DFT results

crystal, case, method, remark, result
bare Ta(110) slab, "N atom (in H3N2; bonded to H and N, and to 2 Ta of the surface) of the adsorbed product of the step N2H4 → NHNH2* + H* (N2H4 dissociates at a bond to H), adsorption density 0.81 nm⁻²", PBEsol ΔSCF on r2SCAN+rVV10 geometries, not checked against measurements; the product may have lower forms, N 1s binding energy shift with respect to N bound to 2 H and another N in gaseous N2H4 (adsorbate-free surface's work function added) -1.78 eV
an O vacancy near the interface of amorphous SiO2 on β-Ga2O3(-201), "3.1 Å into the amorphous SiO2 from interface 2, at a site bonded to 2 Si", HSE, one site in one model; includes a wider rearrangement of the stack; its rebonding leaves an atom further out short of a bond; not converged with the cell's size; this method missed its lab check, effective correlation energy U_eff at charge state +1 -2.81 eV
"CH2CHCH2 adsorbed on the AlCl-precovered (6.6 nm⁻²), Al/Co-terminated CoAl(110) surface", 0.91 nm² surface supercell, rev-vdW-DF2, an adsorbed state may be short-lived, net QTAIM charge on the adsorbate -0.34 e; ΔΦ (after minus before adsorption) -0.05 eV; ω_max of the adsorbate (harmonic) 3136 cm⁻¹
"SiO2(101) (α-cristobalite, single SiOH: 4.9 nm⁻²)", "C atom (in C2H6O2Sb; bonded to 2 H, O and C) of the adsorbed product of the step O-Sb(OEt)2* + H2O → O-Sb(OH)(OEt)* + EtOH (earlier: Sb(OEt)3 binds at O-H and loses OEt as EtOH), adsorption density 0.61 nm⁻²", r2SCAN ΔSCF on r2SCAN+rVV10 geometries, "its lab check passed, but had no case like this; the product may have lower forms; less sure, as electrons probably drifted into a level that the hole pulls down", BE(C 1s) relative to E_vac of the surface prior to adsorption (single-line experimental calibration) 292.31 eV
the reaction CH2CHCH2* → CH2CHCH* + H* on Co/Si-terminated CoSi2(110), -, harmonic transition-state theory on r2SCAN+rVV10//rev-vdW-DF2, the same calculation in rev-vdW-DF2 missed its lab check on barriers, "base-10 logarithm of the forward reaction rate constant in s⁻¹ at 200 °C 6.8; base-10 logarithm of the forward reaction rate constant in s⁻¹ at 300 °C 7.8; base-10 logarithm of the forward reaction rate constant in s⁻¹ at 400 °C 8.5; log₁₀(k_−1/s⁻¹), reverse step, per site with θ = 1 for each reacting adsorbate, T = 300 °C 4.6"
Ag_3 adsorbed on the (2×1) O/W(110) surface with 0.50 ML O in triply coordinated sites, most stable three-dimensional or standing geometry, r2SCAN+rVV10, -, closest Ag···Ag contact within the cluster 2.66 Å; shortest distance to a surface W atom 2.82 Å; sum of the Bader charges of the cluster atoms -0.07 e; Σm_Hirshfeld over the cluster atoms (spin only) 0.0 μ_B; cluster–substrate binding energy excluding the relaxation of the detached cluster (positive = bound) 4.44 eV
perovskite BaTiO3 with 1 Na for Ba and 1 Nb for Ti in 8 formula units, "one quasi-random cell, stress-free, space group R3m", GGA-PBEsol, not checked against measurements, calculated energy gap 2.12 eV
"(Be, Si)-codoped w-GaN with Be on 12.5% and Si on 12.5% of cation sites", "zero external stress, single Ga36Be6Si6N48 SQS cell, concerted ferroelectric switching via layered hexagonal geometry", r²SCAN, the same calculation in r2SCAN+rVV10 missed its lab check; real films switch at far lower fields, "intrinsic coercive field for forward switching, from the steepest slope of the energy path 38.3 MV/cm; intrinsic coercive field from the maximum slope of the switching path, backward 38.5 MV/cm"